DFT results

## Sr3SiO5 (P4/ncc)
PBEsol results
mean surface energy of the equilibrium shape: 0.99 J/m²
share of the equilibrium shape on its main form of face: 53 %
flatness of the equilibrium shape: 1
elongation of the equilibrium shape: 1.19
sphericity of the equilibrium shape: 0.93
formation energy of a 5 nm particle: -2.923 eV per atom

## TlBi12O20 (I23)
r2SCAN results
remark: with most of the surface rearranged
mean surface energy of the equilibrium shape: 0.41 J/m²
flatness of the equilibrium shape: 1
elongation of the equilibrium shape: 1
sphericity of the equilibrium shape: 0.94
formation energy of a 5 nm particle: -1.145 eV per atom

## HfSiO4 (I41/amd)
r2SCAN results
mean surface energy of the equilibrium shape: 1.41 J/m²
share of the equilibrium shape on its main form of face: 53 %
flatness of the equilibrium shape: 1
elongation of the equilibrium shape: 1.42
sphericity of the equilibrium shape: 0.90
formation energy of a 5 nm particle: -3.324 eV per atom

## monoclinic As2Se3 (P21/c)
r2SCAN+rVV10 results
mean surface energy of the equilibrium shape: 0.33 J/m²
share of the equilibrium shape on its main form of face: 52 %
flatness of the equilibrium shape: 2.17
elongation of the equilibrium shape: 1.43
sphericity of the equilibrium shape: 0.78
formation energy of a 5 nm particle: -0.055 eV per atom

## WIr8Tl (Cmmm)
r2SCAN results
mean surface energy of the equilibrium shape: 0.72 J/m²
share of the equilibrium shape on its main form of face: 80 %
flatness of the equilibrium shape: 7.89
elongation of the equilibrium shape: 1
sphericity of the equilibrium shape: 0.50
formation energy of a 5 nm particle: 0.138 eV per atom

## BaLaPd2 (P21/m)
r2SCAN results
mean surface energy of the equilibrium shape: 0.60 J/m²
share of the equilibrium shape on its main form of face: 28 %
flatness of the equilibrium shape: 1.13
elongation of the equilibrium shape: 1.2
sphericity of the equilibrium shape: 0.89
formation energy of a 5 nm particle: -0.579 eV per atom

## PdTe2 (Pnnm)
r2SCAN results
mean surface energy of the equilibrium shape: 0.27 J/m²
share of the equilibrium shape on its main form of face: 29 %
flatness of the equilibrium shape: 1.22
elongation of the equilibrium shape: 1.2
sphericity of the equilibrium shape: 0.89
formation energy of a 5 nm particle: -0.221 eV per atom

## Ta (P6/mmm)
r2SCAN results
mean surface energy of the equilibrium shape: 2.52 J/m²
flatness of the equilibrium shape: 1
elongation of the equilibrium shape: 1.02
sphericity of the equilibrium shape: 0.98
formation energy of a 5 nm particle: 0.471 eV per atom
measured: Ta (bcc, Im-3m): mean surface energy = 2.8 J/m²

## K3ScTe3 (C2/m)
r2SCAN+rVV10 results
mean surface energy of the equilibrium shape: 0.26 J/m²
share of the equilibrium shape on its main form of face: 39 %
flatness of the equilibrium shape: 1.36
elongation of the equilibrium shape: 1.16
sphericity of the equilibrium shape: 0.89
formation energy of a 5 nm particle: -1.237 eV per atom

## Nb3Sn2C2 (R-3m)
PBEsol results
mean surface energy of the equilibrium shape: 0.74 J/m²
share of the equilibrium shape on its main form of face: 60 %
flatness of the equilibrium shape: 3.33
elongation of the equilibrium shape: 1
sphericity of the equilibrium shape: 0.69
formation energy of a 5 nm particle: -0.316 eV per atom

## Ba7Ir2O12 (R32)
r2SCAN results
mean surface energy of the equilibrium shape: 0.70 J/m²
share of the equilibrium shape on its main form of face: 49 %
flatness of the equilibrium shape: 1
elongation of the equilibrium shape: 1.11
sphericity of the equilibrium shape: 0.94
formation energy of a 5 nm particle: -2.202 eV per atom

## KCa2La5Eu4 (P-3m1)
r2SCAN+rVV10 results
mean surface energy of the equilibrium shape: 0.43 J/m²
share of the equilibrium shape on its main form of face: 52 %
flatness of the equilibrium shape: 2.61
elongation of the equilibrium shape: 1
sphericity of the equilibrium shape: 0.79
formation energy of a 5 nm particle: 0.204 eV per atom

## Hf9Zr12N22 (P-3m1)
r2SCAN results
mean surface energy of the equilibrium shape: 0.33 J/m²
share of the equilibrium shape on its main form of face: 90 %
flatness of the equilibrium shape: 15.86
elongation of the equilibrium shape: 1
sphericity of the equilibrium shape: 0.34

## Sc37Si30S7 (Cmm2)
r2SCAN results
mean surface energy of the equilibrium shape: 0.70 J/m²
share of the equilibrium shape on its main form of face: 58 %
flatness of the equilibrium shape: 2.87
elongation of the equilibrium shape: 1.09
sphericity of the equilibrium shape: 0.73
formation energy of a 5 nm particle: -0.929 eV per atom

## Hf3Pb2C2 (C2/m)
r2SCAN results
mean surface energy of the equilibrium shape: 0.36 J/m²
share of the equilibrium shape on its main form of face: 81 %
flatness of the equilibrium shape: 8.5
elongation of the equilibrium shape: 1.03
sphericity of the equilibrium shape: 0.46

## Pt4Sn (P4/m)
r2SCAN results
mean surface energy of the equilibrium shape: 1.44 J/m²
flatness of the equilibrium shape: 1
elongation of the equilibrium shape: 1
sphericity of the equilibrium shape: 0.93
formation energy of a 5 nm particle: -0.095 eV per atom

## Sb4As2Te3 (P-3m1)
r2SCAN+D4 results
mean surface energy of the equilibrium shape: 0.26 J/m²
share of the equilibrium shape on its main form of face: 52 %
flatness of the equilibrium shape: 1.8
elongation of the equilibrium shape: 1
sphericity of the equilibrium shape: 0.80
formation energy of a 5 nm particle: 0.035 eV per atom

## Hf2InB2 (P-6m2)
r2SCAN results
mean surface energy of the equilibrium shape: 2.11 J/m²
share of the equilibrium shape on its main form of face: 38 %
flatness of the equilibrium shape: 1.16
elongation of the equilibrium shape: 1
sphericity of the equilibrium shape: 0.95
formation energy of a 5 nm particle: -0.535 eV per atom

## Zr3TiN5 (Cm)
r2SCAN results
mean surface energy of the equilibrium shape: 1.34 J/m²
share of the equilibrium shape on its main form of face: 53 %
flatness of the equilibrium shape: 1.09
elongation of the equilibrium shape: 1.07
sphericity of the equilibrium shape: 0.85
formation energy of a 5 nm particle: -1.642 eV per atom

## RbVO3 (Pbcm)
r2SCAN results
mean surface energy of the equilibrium shape: 0.30 J/m²
share of the equilibrium shape on its main form of face: 48 %
flatness of the equilibrium shape: 1.09
elongation of the equilibrium shape: 1.69
sphericity of the equilibrium shape: 0.87
formation energy of a 5 nm particle: -2.498 eV per atom

## RbCa2Mo2ReO12 (C2/c)
r2SCAN results
mean surface energy of the equilibrium shape: 0.27 J/m²
share of the equilibrium shape on its main form of face: 54 %
flatness of the equilibrium shape: 2.8
elongation of the equilibrium shape: 1.01
sphericity of the equilibrium shape: 0.78
formation energy of a 5 nm particle: -2.453 eV per atom

## HfTa3C4 (Pm-3m)
r2SCAN results
mean surface energy of the equilibrium shape: 1.71 J/m²
flatness of the equilibrium shape: 1
elongation of the equilibrium shape: 1
formation energy of a 5 nm particle: -0.619 eV per atom

## Ca2GeS3 (P-3m1)
r2SCAN+rVV10 results
mean surface energy of the equilibrium shape: 0.43 J/m²
share of the equilibrium shape on its main form of face: 47 %
flatness of the equilibrium shape: 1.77
elongation of the equilibrium shape: 1
sphericity of the equilibrium shape: 0.83
formation energy of a 5 nm particle: -1.584 eV per atom

## Sc6PbB10Bi (P3m1)
r2SCAN+rVV10 results
mean surface energy of the equilibrium shape: 0.73 J/m²
share of the equilibrium shape on its main form of face: 77 %
flatness of the equilibrium shape: 7.22
elongation of the equilibrium shape: 1
sphericity of the equilibrium shape: 0.53
formation energy of a 5 nm particle: -0.647 eV per atom